Computed values

NbAl3 in I4/mmm, He migration by the interstitial mechanism, at the highest saddle for diffusion within the (001) plane, He next to 3 Al and 1 Nb by r2SCAN -> He Bader charge -0.23 e, V$_{Bader}$(He) 4.7 Å³
single Ga adatom on monolayer WS$_{2}$ by PBEsol (remark: the same calculation in r2SCAN+rVV10 missed its lab check on barriers) -> lowest hopping diffusion barrier 0.145 eV
SnF4(001), reaction Sn* + 4 F* + 4 HBr(g) → Sn vacancy + SnBr4(g) + 4 HF(g) at a top Sn atom (originally bonded to 6 F), 1.65 nm² cell by ωB97M-V//r²SCAN+rVV10 (remark: r2SCAN+rVV10 missed its lab check on which materials etch) -> overall reaction energy per removed atom 2.05 eV
a-InGaZnO (In:Ga:Zn = 1:2:1), Ga atom (bonded to 4 O at 1.81 to 1.89 Å), defect-free, quenched sample 6 by r2SCAN (remark: such values missed their lab check; a learned potential made the glass) -> ⁷¹Ga quadrupolar coupling constant C_Q 14.4 MHz, quadrupole asymmetry parameter η 0.41
Ta$_{4}$N$_{5}$ in I4/m, migration of the F interstitial, on the way F takes a site of N and pushes that atom out, at the highest saddle for diffusion along [001], F next to 2 Ta and 2 N by r2SCAN -> minimum F-Ta distance 1.91 Å, minimum F-N distance 1.93 Å, distance from F to the nearest ideal N lattice site 1.25 Å, F hop length 3.10 Å
CH2C(CH)NH adsorbed on Al/Cu-terminated θ-CuAl2(101) by rev-vdW-DF2 (remark: a pose that displaces a surface atom is lower) -> smallest bond length between C of the adsorbate and Cu of the surface 2.02 Å, smallest bond length between C of the adsorbate and Al of the surface 2.05 Å, smallest bond length between N of the adsorbate and Al of the surface 1.88 Å, C–H bond length in the adsorbate 1.10 Å, longest carbon-carbon bond length in the adsorbate 1.46 Å, C–N bond length in the adsorbate 1.35 Å
HfZrO4 in Pc, C on O's site, on the O site with 2 Hf + 2 Zr neighbours at a mean 2.19 Å, net spin 0 μB at charge +2 and 1 μB at charge +1, in a metastable form at charge +1 by HISS (remark: it has rearranged away from the named sites; one charge is never the lowest (negative U); the host also self-traps holes; such values missed their lab check) -> spectral width of the emission at T = 0 K (h⁺ capture, initial q = +1) 0.51 eV
single adsorbed titanium atom on (110)-oriented copper strained 3% in biaxial tension by transition-state theory on r²SCAN+rVV10 (remark: not checked against measurements; the adatom is metastable, as it's lower once it enters or rearranges the surface; a lower route may have been missed; the prefactor is assumed, and may be tenfold off) -> adatom-surface atom exchange rate per path at 25 °C 1.5e+07 s⁻¹, adatom-surface atom exchange rate per path at 100 °C 1.7e+08 s⁻¹, adatom-surface atom exchange rate per path at 250 °C 2.6e+09 s⁻¹, adatom-surface atom exchange rate per path at 400 °C 1.2e+10 s⁻¹
aqueous reaction of water with the Sc$_{2}$O$_{3}$ model cluster ScF$_{2}$(H$_{2}$O)-OSc(OH)$_{2}$(H$_{2}$O) that breaks the Sc–O bond, 3 further explicit waters, in pure water, hydrolysis by PBE0-D3(BJ)/SMD//B3LYP-D4 (remark: this method missed its lab check; includes the metal's uptake of water; the metal may hold too few waters; forms with a further bridge, which can be much lower, were left out) -> ΔG$_{RC}$ relative to isolated reactants (T = 25 °C) -68.2 kJ/mol, relative Gibbs free energy of the Sc–O cleavage TS at 25 °C (separated reactants = 0) -28.1 kJ/mol, ΔG$_{PC}$ relative to isolated reactants (T = 25 °C) -45.4 kJ/mol
ZrSiO4 in I41/amd, Ti on Si's site by DD-RSH-CAM (remark: this method missed its lab check on levels) -> zero-phonon transition energy for hole capture by the q = -1 defect 6.06 eV, E$_{rel}$ (h⁺ capture at q = -1) 1.32 eV, average phonon energy for hole capture in charge state -1 95 meV, lower limit on the Huang–Rhys factor for hole capture by a center of charge -1 14.0, classical barrier for nonradiative hole capture in charge state -1 4.25 eV, luminescence peak if a centre of charge -1 captures a hole radiatively 4.74 eV
trinickel silicide in Pm$\bar{3}$m, L12 structure, in tension along [111], other stresses relaxed by r2SCAN (remark: past the first instability in r2SCAN) -> lateral strain ε$_{lat}$ normal to the plane containing the load axis and [1$\bar{1}$0] at 25% longitudinal tensile strain -3.3 %, lateral strain ε$_{lat}$ normal to the plane containing the load axis and [1$\bar{1}$0] at 27.5% longitudinal tensile strain -3.4 %
otherwise clean 2×1-reconstructed Si(001) under an in-plane strain of +3.0%, reaction SiH3* → SiH2* + H* (decomposition of an adsorbed fragment; the group's H moves to a surface Si atom that is two bonds from its site) at the two atoms of one dimer (Si-SiH3 and Si-H), 2.51 nm² cell by transition-state theory on RPBE//r²SCAN+rVV10 (remark: r2SCAN+rVV10 missed its lab check on barriers; a bare dimer is flat rather than buckled in some state; a spin crossing wasn't calculated; on this stretched face a flat dimer may be lower; this method's largest rise lies between other states) -> log10 k$_{IS}$→TS (k in s⁻¹, IS = start of the path) at 400 °C 6.1, log10 k$_{IS}$→TS (k in s⁻¹, IS = start of the path) at 600 °C 7.5, log10 k$_{IS}$→TS (k in s⁻¹, IS = start of the path) at 800 °C 8.4, log10 k$_{IS}$→TS (k in s⁻¹, IS = start of the path) at 1000 °C 9.0
second transition state in the aqueous cleavage of the Si-O bond of Si(OSiH3)(CH3)2-OSiH3 (a cluster model of a low-k organosilicate) by F⁻ with NH4⁺, 3 further explicit waters, etchant at 1 mol/L, its parts already together, associative path; at this point: Si-O breaks by B3LYP-D4/C-PCM -> silicon–oxygen separation along the bond to the leaving group 2.398 Å, magnitude of the unstable-mode frequency 120 cm-1
rearranged form of amorphous HfO2 with F, then modified (O replaced by 2 F: 5.0 per nm²), recoil ejection of HfF5 from the surface, kick along the outward normal to the group HfF5 as a whole with ligands that it shared with its neighbours, which has 2 Hf-F and 4 F-Hf bonds to the surface and whose Hf lies 1.82 Å below the highest atom, 1.19 nm² cell at 0 K by r²SCAN molecular dynamics (remark: not checked against measurements; may be off, as the trajectory didn't conserve energy well; a learned potential made the glass) -> estimated asymptotic outward kinetic energy of HfF$_{4}$ for an initial recoil energy of 7.741 eV 0.11 eV
amorphous hydrogenated silicon carbonitride (a-SiCN:H) containing 21 at.% hydrogen (Si$_{46}$N$_{32}$C$_{26}$H$_{28}$ model), reaction Si-H + H2 → Si-H + H2 of one molecule with one Si-H bond, lowest found in a search over such bonds by rev-vdW-DF2 on r²SCAN+rVV10 geometries (remark: barely checked against measurements; the glass is a bond-switching model; this glass's gap and easiest reactions may be those of defects; probably about 0.2 eV too low, to judge by coupled cluster on molecules) -> transition state energy E$_{TS}$ (referenced to the free gas and pristine glass) 2.11 eV
zirconium disilicide in Cmcm, migration of the S interstitial, at rest S takes a site of Si and pushes that atom out, in the fastest direction, along [100], under 1 bar each of H2S and H2, as if the solution stayed dilute and no compound formed by PBEsol + harmonic transition-state theory on rescaled r²SCAN geometries and vibrations (remark: not checked against measurements; one saddle of the network is mostly a move of host atoms, with an assumed prefactor) -> base-10 logarithm of the permeability in atoms per meter per second at 100 °C -38.3, base-10 logarithm of the permeability in atoms per meter per second at 400 °C -12.4, base-10 logarithm of the permeability in atoms per meter per second at 800 °C -0.3